YCo2B2 (I4/mmm)
functional: r2SCAN+rVV10
ρ: 6.51 g/cm3
energy above the convex hull of competing phases: -46 meV atom⁻¹
atomisation energy per atom: 5.92 eV/atom
electronic density of states at the Fermi level N(EF): 0.30 per eV per atom

Sc4Bi3Se (P-6m2)
functional: r2SCAN+rVV10
ρ: 7.19 g/cm3
energy above the convex hull of competing phases: 43 meV atom⁻¹
atomisation energy per atom: 4.47 eV/atom
electronic density of states at the Fermi level N(EF): 0.38 per eV per atom

V2Si (Pnma)
functional: GGA-PBEsol
ρ: 5.55 g/cm3
energy above the convex hull of competing phases: 59 meV atom⁻¹
electronic density of states at the Fermi level N(EF): 0.51 per eV per atom
experiment: V2Si (phase not stated): density 5.48 g/cm³ (288 to 298 K)

In3Se (R-3m)
functional: r2SCAN+rVV10
ρ: 6.73 g/cm3
energy above the convex hull of competing phases: 50 meV atom⁻¹
atomisation energy per atom: 2.94 eV/atom
electronic density of states at the Fermi level N(EF): 0.35 per eV per atom

Y2Ni2Sn (Immm)
functional: GGA-PBEsol
ρ: 7.13 g/cm3
energy above the convex hull of competing phases: 9 meV atom⁻¹
electronic density of states at the Fermi level N(EF): 0.72 per eV per atom

Li2SrZn2Ge2 (R-3m)
functional: r²SCAN
ρ: 4.62 g/cm3
energy above the convex hull of competing phases: -15 meV atom⁻¹
atomisation energy per atom: 2.74 eV/atom
electronic density of states at the Fermi level N(EF): 0.20 per eV per atom

InGa2Sb3 (Cc)
functional: r²SCAN
ρ: 5.56 g/cm3
energy above the convex hull of competing phases: 9 meV atom⁻¹
atomisation energy per atom: 2.85 eV/atom

Mn3Au5 (C2/m)
functional: r²SCAN
ρ: 14.21 g/cm3
energy above the convex hull of competing phases: 53 meV atom⁻¹
atomisation energy per atom: 3.61 eV/atom
electronic density of states at the Fermi level N(EF): 0.34 per eV per atom

GeSe2 (R-3m)
functional: r2SCAN+rVV10
ρ: 5.57 g/cm3
energy above the convex hull of competing phases: 129 meV atom⁻¹
atomisation energy per atom: 3.33 eV/atom
experiment: GeSe2 (layered, α-GeS2 type, P21/c): density 4.39 g/cm³; GeSe2 (phase not stated): cohesive energy 3.14 eV per atom (heats of formation)

Ba2AsCl (R-3m)
functional: r2SCAN+rVV10
ρ: 4.45 g/cm3
energy above the convex hull of competing phases: -17 meV atom⁻¹
atomisation energy per atom: 4.24 eV/atom

Zr4NiGa (P4/mcc)
functional: r²SCAN
ρ: 7.02 g/cm3
energy above the convex hull of competing phases: 28 meV atom⁻¹
atomisation energy per atom: 5.43 eV/atom
electronic density of states at the Fermi level N(EF): 0.93 per eV per atom

AgZn2InS4 (I-42m)
functional: r²SCAN
ρ: 4.56 g/cm3
energy above the convex hull of competing phases: 18 meV atom⁻¹
atomisation energy per atom: 3.26 eV/atom

CaNiRuB2 (Fdd2)
functional: r²SCAN
ρ: 5.50 g/cm3
energy above the convex hull of competing phases: 12 meV atom⁻¹
atomisation energy per atom: 5.53 eV/atom
electronic density of states at the Fermi level N(EF): 0.21 per eV per atom

CdInSbTe (I212121)
functional: r2SCAN+rVV10
ρ: 5.68 g/cm3
atomisation energy per atom: 2.63 eV/atom

MnAl2Si (P21/c)
functional: r²SCAN
ρ: 3.84 g/cm3
energy above the convex hull of competing phases: 88 meV atom⁻¹
atomisation energy per atom: 3.93 eV/atom

ordered SnTe0.5S0.5 (P21/m)
functional: r²SCAN
ρ: 5.66 g/cm3
energy above the convex hull of competing phases: 40 meV atom⁻¹
atomisation energy per atom: 3.27 eV/atom

MoTe2 (P21/m)
functional: vdW-DF3-opt2
ρ: 7.66 g/cm3
energy above the convex hull of competing phases: 13 meV atom⁻¹
electronic density of states at the Fermi level N(EF): 0.32 per eV per atom
experiment: density 7.67 g/cm³ (β, monoclinic)

SrReN3 (C2/c)
functional: r2SCAN+rVV10
ρ: 6.33 g/cm3
energy above the convex hull of competing phases: 25 meV atom⁻¹
atomisation energy per atom: 5.58 eV/atom

LaAu (Cmcm)
functional: r²SCAN
ρ: 10.06 g/cm3
energy above the convex hull of competing phases: -78 meV atom⁻¹
atomisation energy per atom: 4.58 eV/atom
electronic density of states at the Fermi level N(EF): 0.63 per eV per atom

KTmO2 (R-3m)
functional: r²SCAN
ρ: 6.50 g/cm3
energy above the convex hull of competing phases: -158 meV atom⁻¹

B-type dysprosium oxide
functional: r2SCAN0
ρ: 9.16 g/cm3
energy above the convex hull of competing phases: 29 meV atom⁻¹
experiment: Dy2O3 (Ia-3): density 8.1 g/cm³ (X-ray density)

LaAgZnAs2 (P3m1)
functional: r2SCAN+rVV10
ρ: 6.82 g/cm3
energy above the convex hull of competing phases: 28 meV atom⁻¹
atomisation energy per atom: 3.84 eV/atom

Sc7Pd2Te2 (Imm2)
functional: r²SCAN
ρ: 5.25 g/cm3
energy above the convex hull of competing phases: 10 meV atom⁻¹
atomisation energy per atom: 4.57 eV/atom
electronic density of states at the Fermi level N(EF): 0.83 per eV per atom

Cd3Te2Se (Cc)
functional: r2SCAN+rVV10
ρ: 5.73 g/cm3
energy above the convex hull of competing phases: 7 meV atom⁻¹
atomisation energy per atom: 2.53 eV/atom